First-principles data

We ran DFT (PBEsol) on CsSrTlCl6 in P312 (remark: without LO-TO splitting) and found that its highest zone-center phonon frequency is 236 cm⁻¹.